First-principles data

compound & space group & system & theory & remark & equilibrium activation energy of diffusion by vacancies, from its most stable site [eV] \\
\hline
Ru & P63/mmc & dissolved Al & optB86b-vdW on r²SCAN geometries & the same calculation in r2SCAN missed its lab check on differences between solutes & 4.75 \\
Cu & Fm-3m & dissolved Mo & RPBE on r²SCAN geometries & the same calculation in r2SCAN missed its lab check on differences between solutes & 1.82 \\
Mo & #229 & Na impurity & PBEsol on r²SCAN geometries & the same calculation in r2SCAN missed its lab check on differences between solutes & 4.00 \\
W & #229 & Li impurity & RPBE on r²SCAN geometries & the same calculation in r2SCAN missed its lab check on differences between solutes & 4.90 \\
Zr & #194 & Co impurity & RPBE on r²SCAN geometries & the same calculation in r2SCAN missed its lab check on differences between solutes; this route is in doubt & 2.73 \\